Calculated properties

α-quartz SiO2(0001) surface with 9.7 F atoms/nm², etch step (*O)SiF3 + HF(g) + H2O(g) → *OH + H2O(g) + SiF4(g) (HF breaking the last Si-O back bond, with H2O as the proton's relay; once the site has reacted with 1 HF), 1.44 nm² surface cell by rev-vdW-DF2//r²SCAN+rVV10 (remark: r2SCAN+rVV10 missed its lab check on barriers; a higher saddle may lie on the way; the saddle covers only a later part of the step; the saddle covers only part of the step) → backward barrier from the surface-bound products 1.45 eV
clean Ru(0001), ordered monolayer of the alkyne C20H38 (R-C≡CH → RCC* + ½ H2, R = octadecyl), 4.54 molecules per square nanometre, with 2 in the computational cell by rev-vdW-DF2 (remark: this kind of calculation missed its lab check) → adlayer thickness from the outermost atom of the uncoated surface to that of the adsorbates, disregarding hydrogen 20.0 Å
polar o-HfO2 with 18.8% of the cations replaced by Fe and 4.69% of the O sites left vacant as compensation, mechanically free, single Hf26Fe6O61 SQS, monodomain, long axis as 1, polarization as 3, sign of P taken from the fluorite reference by PBEsol (remark: not checked against measurements; the gap is narrow, which makes responses unsure) → elastic stiffness constant C11 279 GPa, elastic stiffness constant C22 332 GPa, elastic stiffness constant C33 337 GPa, elastic stiffness constant C23 108 GPa, elastic stiffness constant C13 83 GPa, elastic stiffness constant C12 105 GPa
NH3* + I* → NH2* + HI* on Al-terminated Al3Ti(110) by harmonic transition-state theory on optB88-vdW//rev-vdW-DF2 (remark: the same calculation in rev-vdW-DF2 missed its lab check on barriers; a lower minimum lies just before the saddle) → log10(kf/s⁻¹) at 200 °C, per site at unit coverages -1.8, log10(kf/s⁻¹) at 300 °C, per site at unit coverages 0.6, log10(kf/s⁻¹) at 400 °C, per site at unit coverages 2.2
amorphous Si3N4 with 4.3 NH2 and 4.3 NH per nm², reaction N-H* + Mo(NtBu)2(NMe2)2 → N-Mo(NtBu)2(NMe2)* + HNMe2 (Mo(NtBu)2(NMe2)2 = bis(tert-butylimido)bis(dimethylamido)molybdenum), 2.33 nm² cell, gas at 10 Pa by transition-state theory on r²SCAN+rVV10 (remark: this method missed its lab check on sticking probabilities; its edge-sharing tetrahedra may be unusually reactive; one patch of a glass that a learned potential made; the slab has a lower form) → Arrhenius parameter Ea for the rate constant from the adsorbed state at 250 °C 0.63 eV, log10 of the pre-exponential factor for the reaction from the adsorbed state in s⁻¹ at 250 °C 10.0, log10(k/s⁻¹) from the adsorbed state at 250 °C 3.9, log10 of the backward rate constant (s⁻¹) at 250 °C 11.8, log10 of the reactive uptake coefficient at 250 °C -5.5
Si2N2O in the amorphous state, one Ne atom, bottleneck of a single cell, ring of 5 Si + 4 N + 1 O, center 2.07 Å from nearest unperturbed host atom, min. contact Ne–N 2.31 Å by r²SCAN+rVV10 (remark: not checked against measurements; a learned potential made the glass) → activation energy for permeation, from the gas phase to the top of the easiest path through the glass 1.73 eV, migration barrier from the lowest-energy site to the highest saddle point on the most favorable path through the glass 1.78 eV, ZPE correction to the activation energy of permeation 0.04 eV
gas-phase reaction Hf(CH3)2Cp2 + cyclo[NHSiH2NHSiH2] → Hf(cyclo[NSiH2NHSiH2])(CH3)2Cp + CpH, second reactant: a molecular model of a silazane ring of two Si; surface modeled: silicon nitride by ωB97M-V//ωB97X-D3(BJ) (remark: not checked against measurements; a structure keeps a stray imaginary mode) → activation enthalpy at 298 K relative to the separated reactants on the singlet surface 123.2 kJ/mol
the gas-phase reaction Cu(acac)(thf) → Cu(acac) + THF, acac: acetylacetonato, thf: tetrahydrofuran by r²SCAN-D4//PBE0-D3(BJ) (remark: this method missed its lab check) → reaction enthalpy for bond cleavage at 298 K 90.7 kJ/mol
ZnTe (F-43m, #216), coherent (111) twin boundary, rotation twin, with 2×10²⁰ mobile holes per cubic centimetre by PBEsol on r²SCAN geometries (remark: not checked against measurements) → fault energy per unit area 10.4 mJ/m²
the reaction Sc(CH3CH(CH2)CH3)Cp2* → ScCp2* + CH3CH(CH2)CH3* on Al/Sc-terminated Al3Sc(111) by harmonic transition-state theory on optB88-vdW//rev-vdW-DF2 (remark: the same calculation in rev-vdW-DF2 missed its lab check on barriers) → log10(k_rev/s⁻¹) at 300 °C, per site at unit coverages 6.4
gaseous WCl5(NCMe), name: (acetonitrile)pentachlorotungsten by binary-encounter-Bethe (BEB) theory on Hartree-Fock orbitals with an ωB97M-V threshold (remark: not checked against measurements; its ionization threshold is unsure; Hartree-Fock's electronic state may differ from DFT's) → total EI cross section (10 eV) 0.162 Å², total EI cross section (12 eV) 0.492 Å², total EI cross section (15 eV) 3.05 Å², total EI cross section (20 eV) 8.91 Å², total EI cross section (30 eV) 17.1 Å², total EI cross section (50 eV) 23.9 Å²
OSG network (SiCOH) of composition Si27C18O45H54 with 1.5 silicon atoms per CH3 group, reaction Si-CH3 + HCl → Si-Cl + CH4 of one molecule with one Si-CH3 bond, 3-bond average, typical sites by r²SCAN+rVV10 (remark: this method missed its lab check on reaction energies; the glass is a bond-switching model) → overall reaction energy from the separated molecule and glass to the reacted glass and gaseous by-product (negative if exothermic) -1.07 eV